Calculated properties

According to r2SCAN+D3(BJ)-ATM, a substitutional O impurity at the F site (O_F) (6-fold site) in ZnK2F4 (space group I4/mmm) (1 in 20) has a total spin moment per cell of 1 μB and a largest local magnetic moment (spin contribution) of 0.826 μB.
According to r2SCAN meta-GGA, Mn at the Y position in fergusonite yttrium niobate (1 out of 4) has a total spin moment per cell of 4 μB and a largest local magnetic moment (spin contribution) of 3.755 μB.
At the r2SCAN meta-GGA level, a substitutional Co impurity at the Ta site (Co_Ta) in perovskite TaKO3 (1 in 8) (remark: doubtful: the moment doesn't fit the electron count, so bands are partly filled on this k-mesh) shows a total spin moment per cell of 3.111 μB and a largest local magnetic moment (spin contribution) of 1.970 μB.
According to DFT (PBEsol), the neutral Sb vacancy (V_Sb) in ScMg2SbO6 (space group R3) (40-atom cell) has a total spin moment per cell of 5 μB and a largest local magnetic moment (spin contribution) of 0.622 μB.